According to r²SCAN+rVV10, WO2Cl2 (Pmc2_1) (uniaxial strain ∥ [100]: -2%) (remark: doubtful) has a directional harmonic mean hole mass ⟨1/mh*⟩⁻¹ of 1.644 m0. According to DFT (LDA), Y3BiO4Se2 (Amm2) (+1% biaxial strain in the (010) plane, other dimensions held) (remark: doubtful: the k-points may have missed a band edge, or a crossing of bands) has a directional harmonic mean hole mass ⟨1/mh*⟩⁻¹ of 0.681 m0. At the PBE+D3(BJ) level, Ge5SiP6 (Cm) (uniaxial strain ∥ [100]: +2.4%) shows a directional harmonic mean hole mass ⟨1/mh*⟩⁻¹ of 0.303 m0, a strain energy per atom of 1.035 meV/atom and a uniaxial stress (+ tensile, − compressive) of 0.752 GPa. According to r²SCAN+D3(BJ)-ATM, Cu2S (P4_32_12) (uniaxial strain ∥ [110]: -1%) (remark: doubtful) has a directional harmonic mean hole mass ⟨1/mh*⟩⁻¹ of 0.993 m0. When Cu2S (P21/c) is measured, the hole mass is 1.7 m_e (approximate, p-type bulk). At the DFT-PBEsol level, Ga2S2Te (I41md) (+1.6% biaxial strain in the (001) plane) (remark: doubtful) shows a directional harmonic mean hole mass ⟨1/mh*⟩⁻¹ of 0.520 m0. At the DFT-PBE level, HfTi3O8 (Cm) (under biaxial strain of -1.5% in the (001) plane) shows a directional harmonic mean hole mass ⟨1/mh*⟩⁻¹ of 1.498 m0, a strain energy per atom of 4.670 meV/atom and an average in-plane normal stress (+ tensile, − compressive) of -3.884 GPa. According to DFT-PBEsol, Al4AsSb3 (Cm) (under biaxial strain of -1.5% in the (010) plane) has a directional harmonic mean hole mass ⟨1/mh*⟩⁻¹ of 0.198 m0, a strain energy per atom of 4.592 meV/atom and an average in-plane normal stress (+ tensile, − compressive) of -1.758 GPa. At the vdW-DF level, Ge2N2O (Cmc2_1) shows a directional harmonic mean hole mass ⟨1/mh*⟩⁻¹ of 1.512 m0.